First-principles data

Crystal & Symmetry & Functional & Remark & ΔE$_{mix}$ vs. P43212 Ge and P43212 Si [meV per atom] \\
\hline
Si$_3$Ge & C2 & GGA-PBE & doubtful: it includes the strain energy of another functional's geometry & 25.80 \\